We ran rev-vdW-DF2 on orthorhombic TiHfSiGe (Cmm2, no. 35) (remark: doubtful: it includes the strain energy of another functional's geometry) and found that its formation energy from the elements is -0.48 eV/atom.